DFT results

Formula; Symmetry; System; Functional; Remark; Result
alpha-quartz germanium dioxide; -; H interstitial defect, net spin 1 μB at charge 0 and 0 μB at charge -1; HISS; "one charge is never the lowest (negative U); one vibration describes it poorly; such values missed their lab check"; "S_HR in charge state 0, from the geometry of charge state -1 150; effective vibrational energy ħΩ of the charge 0 state along the 0/-1 configuration coordinate 18 meV; S_HR in charge state -1, from the geometry of charge state 0 70; effective vibrational energy ħΩ of the charge -1 state along the 0/-1 configuration coordinate 26 meV; emission bandwidth at 0 K for hole capture by a center of charge -1 0.54 eV"
HZO; Pc; C atom occupying an O lattice site, on the O site with 1 Hf + 2 Zr neighbours at a mean 2.11 Å, net spin 0 μB at charge 0 and 1 μB at charge -1, in a metastable form at charge -1; HISS; "one charge is never the lowest (negative U); a lower electronic state was found; one vibration describes it poorly; such values missed their lab check"; "S_HR in charge state 0, from the geometry of charge state -1 24; effective vibrational energy ħΩ of the charge 0 state along the 0/-1 configuration coordinate 58 meV; effective vibrational energy ħΩ of the charge -1 state along the 0/-1 configuration coordinate 37 meV"
wurtzite zinc oxide; -; P atom occupying an O lattice site, net spin 0 μB at charge +3 and 1 μB at charge +2, in a metastable form at charge +3; HISS; "the same atoms are lower as another defect; a lower electronic state was found; it has rearranged away from the named sites; one charge is never the lowest (negative U); one vibration describes it poorly; from an extrapolated curve; such values missed their lab check"; S_HR in charge state +2, from the geometry of charge state +3 67
monoclinic zirconia; -; Pd atom occupying a Zr lattice site, net spin 1 μB at charge -3 and 0 μB at charge -4; HISS; "it has rearranged away from the named sites; a lower electronic state was found; one vibration describes it poorly; such values missed their lab check"; "S_HR in charge state -3, from the geometry of charge state -4 89; effective vibrational energy ħΩ of the charge -3 state along the -3/-4 configuration coordinate 20 meV; S_HR in charge state -4, from the geometry of charge state -3 76; effective vibrational energy ħΩ of the charge -4 state along the -3/-4 configuration coordinate 22 meV"
bixbyite yttrium oxide; -; Ge atom occupying an Y lattice site, on the Y site with 6 O neighbours at a mean 2.28 Å, net spin 1 μB at charge 0 and 0 μB at charge -1; HSE06; "one charge is never the lowest (negative U); one vibration describes it poorly; such values missed their lab check"; "S_HR in charge state 0, from the geometry of charge state -1 28; effective vibrational energy ħΩ of the charge 0 state along the 0/-1 configuration coordinate 46 meV; S_HR in charge state -1, from the geometry of charge state 0 59; effective vibrational energy ħΩ of the charge -1 state along the 0/-1 configuration coordinate 24 meV; FWHM at 0 K of the luminescence from electron capture by a centre of charge 0 0.47 eV"
alpha-quartz silica; -; O-site vacancy complexed with a F atom occupying an O lattice site, net spin 0 μB at charge +1 and 1 μB at charge 0; HISS; "one vibration describes it poorly; such values missed their lab check"; "S_HR in charge state +1, from the geometry of charge state 0 43; effective vibrational energy ħΩ of the charge +1 state along the +1/0 configuration coordinate 47 meV; S_HR in charge state 0, from the geometry of charge state +1 63; effective vibrational energy ħΩ of the charge 0 state along the +1/0 configuration coordinate 36 meV; emission bandwidth at 0 K for hole capture by a center of charge 0 0.64 eV"
InGaZnO4; P2/m; Al on Zn's site next to interstitial O, with its cations ordered, net spin 0 μB at charge +1 and 1 μB at charge 0, in a metastable form at charge +1; r2SCAN; "a lower electronic state was found; one charge is never the lowest (negative U); one vibration describes it poorly; such values missed their lab check"; "S_HR in charge state +1, from the geometry of charge state 0 46; effective vibrational energy ħΩ of the charge +1 state along the +1/0 configuration coordinate 32 meV; effective vibrational energy ħΩ of the charge 0 state along the +1/0 configuration coordinate 31 meV"
A-lanthanum oxide; -; Sn atom occupying a La lattice site, net spin 0 μB at charge -1 and 1 μB at charge -2, in a metastable form at charge -1; HSE06; "one charge is never the lowest (negative U); one vibration describes it poorly; from an extrapolated curve; such values missed their lab check"; S_HR in charge state -2, from the geometry of charge state -1 87
α-alumina; R3̄c; O-site vacancy complexed with a N atom occupying an O lattice site, net spin 0 μB at charge +3 and 1 μB at charge +2, in a metastable form at charge +3; HISS; "a lower electronic state was found; one vibration describes it poorly; such values missed their lab check"; "S_HR in charge state +3, from the geometry of charge state +2 34; effective vibrational energy ħΩ of the charge +3 state along the +3/+2 configuration coordinate 70 meV; S_HR in charge state +2, from the geometry of charge state +3 90; effective vibrational energy ħΩ of the charge +2 state along the +3/+2 configuration coordinate 51 meV"
β-silicon nitride; -; N-site vacancy complexed with a Hf atom occupying a Si lattice site, on the N site with 3 Si neighbours at a mean 1.73 Å, net spin 1 μB at charge +2 and 0 μB at charge +1; HSE06; "one charge is never the lowest (negative U); one vibration describes it poorly; from an extrapolated curve; such values missed their lab check"; S_HR in charge state +2, from the geometry of charge state +1 44
cubic gallium arsenide; -; As-site vacancy complexed with a Be atom occupying a Ga lattice site, net spin 1 μB at charge -1 and 0 μB at charge -2; HISS; "one charge is never the lowest (negative U); the pair isn't bound at some charges; one vibration describes it poorly; such values missed their lab check"; "S_HR in charge state -1, from the geometry of charge state -2 54; effective vibrational energy ħΩ of the charge -1 state along the -1/-2 configuration coordinate 10 meV; S_HR in charge state -2, from the geometry of charge state -1 41; effective vibrational energy ħΩ of the charge -2 state along the -1/-2 configuration coordinate 14 meV; emission bandwidth at 0 K for hole capture by a center of charge -2 0.13 eV"
beta-Ga2O3; C2/m; interstitial H next to interstitial O, net spin 0 μB at charge +1 and 1 μB at charge 0; DD-r2SCAN; "a lower electronic state was found; one charge is never the lowest (negative U); one vibration describes it poorly; from an extrapolated curve; such values missed their lab check"; S_HR in charge state 0, from the geometry of charge state +1 130